formula  space group  case  functional  calculated smallest direct gap [eV]
KCNS  Pbcm  +2% uniaxial strain along [100]  HSE06@PBE  5.276